Q: What does RPBE ΔSCF on r²SCAN+rVV10 geometries give for a surface Si atom (bonded to 4 Ni and Si, and to O of the adsorbate; 0.1 Å above the adsorbate-free surface's top heavy atom) beside intact adsorbed O2 on bare NiSi(010), in the setting Pnma, whose b is the shortest axis (coverage 0.89 per nm²) (remark: its lab check passed, but had no case like this; the thin slab distorts; the surface is metastable, as it has a lower form; at best metastable, as a reacted form is lower)?
A: The Si 2p3/2 core-electron binding energy (CEBE) from EF on a scale anchored to one measured line is 99.74 eV and the Si 2p3/2 core-level shift with respect to the substrate line is 0.06 eV.

Task: estimate the r²SCAN ΔSCF on r²SCAN+rVV10 geometries result for a surface Si atom (bonded to 3 Si, and to C of the adsorbate; 2.0 Å below the adsorbate-free surface's top heavy atom) beside reacted InMe3 (split into C2H6ClIn (with Cl from the slab, with no bond to the surface) and CH3 (on Si)) on Si(111) slab with every first-layer Si singly terminated by Cl (coverage 0.87 per nm²) (remark: its lab check passed, but had no case like this; other products may be lower).
Answer: EB(Si 2p3/2) (adsorbate-free surface E_vac = 0, calibrated to one experimental line) 105.09 eV, Si 2p3/2 core-level shift with respect to the substrate line 0.03 eV, Si 2p3/2 initial-state shift vs. the substrate line -0.23 eV and relaxation contribution to the Si 2p3/2 chemical shift with respect to the substrate peak 0.26 eV

Task: estimate the r²SCAN ΔSCF on r²SCAN+rVV10 geometries result for a Si atom (bonded to 3 N and C) of gaseous tris(dimethylamino)(methyl)silane (SiMe(NMe2)3) (isolated molecule).
Answer: vacuum-referenced Si 2p3/2 core-level binding energy calibrated against one experimental peak 106.05 eV, ΔEB(Si 2p3/2) relative to Si bound to 4 H in SiH4(g) -1.05 eV, Si 2p3/2 BE shift, initial-state part (reference: Si bonded to 4 H in gas-phase SiH4) -0.37 eV and screening contribution to the Si 2p3/2 binding energy shift with respect to Si bound to 4 H atoms in gaseous SiH4 -0.68 eV

Q: What does PBEsol ΔSCF on r²SCAN+rVV10 geometries give for a Si atom (bonded to 3 C and Cl) of intact adsorbed SiMe3Cl on clean RuAl(110) slab (coverage 1.00 per nm²) (remark: its lab check passed, but had no case like this; at best metastable, as a reacted form is lower; the hole is probably overscreened in this small cell)?
A: The Si 2p3/2 core-electron binding energy (CEBE) from EF on a scale anchored to one measured line is 101.34 eV.

Task: estimate the HSE06 ΔSCF on r²SCAN+rVV10 geometries result for a Si atom (bonded to 3 Cl and Si) of intact adsorbed Si2Cl6 on amorphous Al2O3 with 7.2 OH groups/nm² (coverage 0.90 per nm²) (remark: its lab check passed, but had no case like this; one small patch, and a learned potential made the glass; the surface is metastable, as it has a lower form; a bond of the surface opens).
Answer: EB(Si 2p3/2) (adsorbate-free surface E_vac = 0, calibrated to one experimental line) 107.73 eV

Q: What does RPBE ΔSCF on r²SCAN+rVV10 geometries give for a Si atom (bonded to 2 N and 2 C) of intact adsorbed SiMe2(NMe2)2 on bare Co(0001) (coverage 1.19 per nm²) (remark: its lab check passed, but had no case like this; the hole is probably overscreened in this small cell)?
A: The Si 2p3/2 core-electron binding energy (CEBE) from EF on a scale anchored to one measured line is 101.79 eV.

Q: What does r²SCAN ΔSCF on r²SCAN+rVV10 geometries give for a surface Si atom (bonded to 2 Si and 4 Ti, and to Si of the adsorbate; 0.1 Å above the adsorbate-free surface's top heavy atom; one of 2 alike) beside reacted SiH2I2 (split into SiH2 (on Si and Ti) and 2 × I (on Ti)) on bare (001) surface of C54-TiSi2 (coverage 0.64 per nm²) (remark: its lab check passed, but had no case like this; the thin slab distorts; the surface is metastable, as it has a lower form; other products may be lower)?
A: The Si 2p3/2 core-electron binding energy (CEBE) from EF on a scale anchored to one measured line is 99.16 eV, the Si 2p3/2 core-level shift with respect to the substrate line is 0.19 eV, the Si 2p3/2 initial-state shift vs. the substrate line is 0.22 eV and the relaxation contribution to the Si 2p3/2 chemical shift with respect to the substrate peak is -0.03 eV.

Task: estimate the r²SCAN ΔSCF on r²SCAN+rVV10 geometries result for a Si atom (in C2H6NSi; bonded to H, N and C, and to O of the surface) of the adsorbed product of the step O-SiH(NMe2)2* → O-SiH(NMeCH2)* + HNMe2 (earlier: SiH(NMe2)3 binds at O-H and loses NMe2 as HNMe2) on amorphous SiO2 with 4.1 OH groups/nm² (coverage 0.69 per nm²) (remark: its lab check passed, but had no case like this; one small patch, and a learned potential made the glass; the surface is metastable, as it has a lower form; the product may have lower forms).
Answer: EB(Si 2p3/2) (adsorbate-free surface E_vac = 0, calibrated to one experimental line) 107.70 eV, Si 2p3/2 core-level shift with respect to the substrate line -1.16 eV, Si 2p3/2 initial-state shift vs. the substrate line -1.02 eV and relaxation contribution to the Si 2p3/2 chemical shift with respect to the substrate peak -0.14 eV

Q: What does PBEsol ΔSCF on r²SCAN+rVV10 geometries give for a Si atom (in H2ISi; bonded to 2 H and I, and to O of the surface) of reacted SiH2I2 (split into H2ISi (on O) and I (on Zn)) on bare amorphous InGaZnO4 (coverage 0.86 per nm²) (remark: its lab check passed, but had no case like this; one small patch, and a learned potential made the glass; other products may be lower)?
A: The EB(Si 2p3/2) (adsorbate-free surface E_vac = 0, calibrated to one experimental line) is 107.21 eV.

Task: estimate the RPBE ΔSCF on r²SCAN+rVV10 geometries result for a surface Si atom (bonded to 3 Co and 3 Si, and to F of the adsorbate; level with the adsorbate-free surface's top heavy atom; one of 3 alike) beside reacted WF6 (split into F5W (on Co and Si) and F (on Si)) on bare CoSi2(111), ending in a Si-Co-Si trilayer (coverage 0.91 per nm²) (remark: its lab check passed, but had no case like this; other products may be lower).
Answer: Si 2p3/2 core-electron binding energy (CEBE) from EF on a scale anchored to one measured line 100.06 eV and Si 2p3/2 core-level shift with respect to the substrate line 0.57 eV

Task: estimate the HSE06 ΔSCF on r²SCAN+rVV10 geometries result for a Si atom (in C2H7Si; bonded to H and 2 C, and to N of the surface) of reacted SiHMe3 (split into C2H7Si (on Al and N) and CH3 (on Al)) on clean AlN(10-10) slab (coverage 1.08 per nm²) (remark: its lab check passed, but had no case like this; other products may be lower).
Answer: EB(Si 2p3/2) (adsorbate-free surface E_vac = 0, calibrated to one experimental line) 106.17 eV

Task: estimate the HSE06 ΔSCF on r²SCAN+rVV10 geometries result for a Si atom (in C2H7OSi; bonded to O and 2 C, and to O of the surface) of the adsorbed product of the step O-SiMe2(NMe2)* + H2O → O-SiMe2(OH)* + HNMe2 (earlier: SiMe2(NMe2)2 binds at O-H and loses NMe2 as HNMe2) on hydroxylated monoclinic HfO2 (-111) facet with 2.3 terminal OH and 2.3 μ-OH groups per nm² (coverage 0.76 per nm²) (remark: its lab check passed, but had no case like this; the product may have lower forms).
Answer: EB(Si 2p3/2) (adsorbate-free surface E_vac = 0, calibrated to one experimental line) 106.65 eV

Task: estimate the RPBE ΔSCF on r²SCAN+rVV10 geometries result for a Si atom (in ClH2Si; bonded to 2 H and Cl, and to O of the surface) of reacted SiH2Cl2 (split into ClH2Si (on O) and Cl (on Mo)) on 0.5 ML O(3-fold hollow)/Mo(110)-(2×1) (coverage 0.89 per nm²) (remark: its lab check passed, but had no case like this; other products may be lower).
Answer: Si 2p3/2 core-electron binding energy (CEBE) from EF on a scale anchored to one measured line 102.12 eV

Q: What does HSE06 ΔSCF on r²SCAN+rVV10 geometries give for a surface Si atom (bonded to 3 N, and to N of the adsorbate; 1.4 Å below the adsorbate-free surface's top heavy atom) beside intact adsorbed BuNH2 on amorphous Si3N4 (NH2: 4.3 nm⁻², NH: 4.3 nm⁻²) (coverage 0.86 per nm²) (remark: its lab check passed, but had no case like this; one small patch, and a learned potential made the glass; the surface is metastable, as it has a lower form; a bond of the surface opens)?
A: The EB(Si 2p3/2) (adsorbate-free surface E_vac = 0, calibrated to one experimental line) is 106.43 eV and the Si 2p3/2 core-level shift with respect to the substrate line is 1.16 eV.

Q: What does r²SCAN ΔSCF on r²SCAN+rVV10 geometries give for a Si atom (bonded to N and 3 C) of intact adsorbed SiMe3(NMe2) on clean TiN(100) slab (coverage 0.86 per nm²) (remark: its lab check passed, but had no case like this; the hole is probably overscreened in this small cell)?
A: The Si 2p3/2 core-electron binding energy (CEBE) from EF on a scale anchored to one measured line is 102.58 eV.

Q: What does PBEsol ΔSCF on r²SCAN+rVV10 geometries give for a Si atom (in SiH2; bonded to 2 H, and to 3 W of the surface) of the adsorbed product of the step SiH4 → SiH3* + H* on bare (110)-oriented tungsten surface (coverage 0.88 per nm²) (remark: its lab check passed, but had no case like this; the product may have lower forms)?
A: The Si 2p3/2 core-electron binding energy (CEBE) from EF on a scale anchored to one measured line is 99.76 eV.

Task: estimate the PBEsol ΔSCF on r²SCAN+rVV10 geometries result for a Si atom (in Cl5Si2; bonded to 2 Cl and Si, and to 3 Cu of the surface) of reacted Si2Cl6 (split into Cl5Si2 (on Cu) and Cl (on Cu)) on bare (111)-oriented copper surface (coverage 1.14 per nm²) (remark: its lab check passed, but had no case like this; other products may be lower).
Answer: Si 2p3/2 core-electron binding energy (CEBE) from EF on a scale anchored to one measured line 100.98 eV

Task: estimate the PBEsol ΔSCF on r²SCAN+rVV10 geometries result for a Si atom (in Cl2Si; bonded to 2 Cl, and to 3 Rh of the surface) of reacted SiH2Cl2 (split into Cl2Si (on Rh) and 2 × H (on Rh)) on bare (111)-oriented rhodium surface (coverage 1.01 per nm²) (remark: its lab check passed, but had no case like this; other products may be lower).
Answer: Si 2p3/2 core-electron binding energy (CEBE) from EF on a scale anchored to one measured line 100.47 eV

Q: What does r²SCAN ΔSCF on r²SCAN+rVV10 geometries give for a Si atom (in ClSi; bonded to Cl, and to O and 2 Ir of the surface) of reacted SiH3Cl (split into ClSi (on Ir and O), 2 × H (on Ir) and OH (with O from the slab, with no bond to the surface)) on Ir(111)-(2×2)-O (θ = 1/4, fcc sites) (coverage 0.98 per nm²) (remark: its lab check passed, but had no case like this; other products may be lower)?
A: The Si 2p3/2 core-electron binding energy (CEBE) from EF on a scale anchored to one measured line is 100.97 eV.

Q: What does HSE06 ΔSCF on r²SCAN+rVV10 geometries give for a surface Si atom (bonded to O and 2 C, and to F of the adsorbate; 1.4 Å below the adsorbate-free surface's top heavy atom) beside reacted F2 (split into F (on Si) and HF (with H from the slab, with no bond to the surface)) on OH/4H-SiC(0001) (1 OH on every top-layer Si) (coverage 1.02 per nm²) (remark: an idealized termination; other products may be lower)?
A: The EB(Si 2p3/2) (adsorbate-free surface E_vac = 0, calibrated to one experimental line) is 106.40 eV and the Si 2p3/2 core-level shift with respect to the substrate line is 0.93 eV.

Q: What does HSE06 ΔSCF on r²SCAN+rVV10 geometries give for a Si atom (bonded to 2 F) of gaseous silicon difluoride (SiF2) (isolated molecule)?
A: The vacuum-referenced Si 2p3/2 core-level binding energy calibrated against one experimental peak is 110.35 eV and the ΔEB(Si 2p3/2) relative to Si bound to 4 H in SiH4(g) is 3.25 eV.

Task: estimate the HSE06 ΔSCF on r²SCAN+rVV10 geometries result for a surface Si atom (bonded to Si and 2 Ge, and to O of the adsorbate; 0.1 Å below the adsorbate-free surface's top heavy atom) beside reacted CF3COOH (turned into C2H2F3O2 (with H from the slab, on Si)) on H:Si0.5Ge0.5(100)-(2×1) with both atoms of every dimer singly H-terminated (coverage 0.82 per nm²) (remark: one random arrangement of the alloy; other products may be lower).
Answer: EB(Si 2p3/2) (adsorbate-free surface E_vac = 0, calibrated to one experimental line) 104.93 eV and Si 2p3/2 core-level shift with respect to the substrate line 0.93 eV

Q: What does r²SCAN ΔSCF on r²SCAN+rVV10 geometries give for a Si atom (bonded to 2 C and 2 Cl) of gaseous dichlorodimethylsilane (SiMe2Cl2) (isolated molecule)?
A: The vacuum-referenced Si 2p3/2 core-level binding energy calibrated against one experimental peak is 108.06 eV, the ΔEB(Si 2p3/2) relative to Si bound to 4 H in SiH4(g) is 0.96 eV, the Si 2p3/2 BE shift, initial-state part (reference: Si bonded to 4 H in gas-phase SiH4) is 1.55 eV and the screening contribution to the Si 2p3/2 binding energy shift with respect to Si bound to 4 H atoms in gaseous SiH4 is -0.59 eV.